With r2SCAN, we obtain for the Ta-B pair (Ta on Cu's site and interstitial B) in cubic Cu [Fm-3m] (supercell, N_sites = 108) (remark: not checked against measurements; the lone B has another site of nearly the same energy) an Eb of the most stable configuration found (Eb > 0 for attraction) of 0.445 eV.